Simulation summary

[DFT (LDA)] monoclinic Nb₃WS₅Te₃ (Cm, #8): calculated band gap = 0.00 eV
[DFT-PBE] delafossite CuInO2 (R-3m), (11-20) surface, 10.1 Å film: electron affinity = 4.42 eV
[DFT-PBEsol] Mo₄Se₄Te₃S, 2D form: density of states within about 0.4 eV of the Fermi level = 0.297 states/eV per atom
[PBE+D3(BJ)] WMoTe4 (Cm) (remark: without LO-TO splitting): highest zone-center phonon frequency = 278 cm-1
[DFT-PBE] cubic MnZrF6 (Fm-3m), Nb substituting for Zr, 1 in 4 (remark: doubtful): net spin moment of the cell = 19 μB, largest spin moment on one atom = 4.916 μB
[SevenNet-l3i5+D3(BJ) (machine-learned potential)] rhombohedral Zn₂PI (R3m, #160): formation energy = -0.40 eV/atom
[EAM (force field)] fcc aluminum: bulk modulus = 75 GPa; vs measured: bulk modulus = 70 GPa (approximate)
[DFT-PBE] Al₂TeSe, substitutional bismuth impurity at the selenium site in a sheet, substitution level 1/12: net spin moment of the cell = 1 μB, largest spin moment on one atom = 0.146 μB
[DFT-PBEsol] tetragonal lithium iron(III) oxide (LiFeO₂) (I4₁/amd, #141), (001) facet, 4.1 Å slab: mean distance to the nearest neighbour = 1.995 Å, distance between the film's outermost nuclei = 2.256 Å, shortest distance between two atoms = 1.994 Å
[DFT-PBE] monoclinic In₂AlAs₃ (010) surface (Cc, #9), 6.4 Å slab: ionization energy = 5.06 eV
[vdW-DF-cx] GeSSe (P21/m), sheet, 2 layers: work function = 5.71 eV
[DFT-PBE] NbN, (10-10) film, about 8 Å thick, with Ta for the outermost Nb: mean distance to the nearest neighbour = 2.148 Å, height between the outermost atoms = 6.442 Å, distance from a replaced site to the nearest atom of the rest of the film = 2.114 Å
[MACE-MPA-0 (machine-learned potential)] orthorhombic FeCoB₂ (Pmn2₁, #31): formation energy = -0.37 eV/atom
[DFT (LDA)] hexagonal Ni₄InSb (112̄0) surface (P6̄m2, #187), 8.4 Å slab: work function = 4.85 eV
[DFT (r2SCAN)] rhombohedral MgZnO₂ (112̄0) surface (R3̄m, #166), 7.5 Å slab: surface energy = 2.11 J/m2
[PBE+D3(BJ)] InSbSeTe2 (R3m), sheet, 3 layers: mean distance to the nearest neighbour = 2.903 Å, height between the outermost atoms = 25.90 Å, mean spacing of the layers = 9.495 Å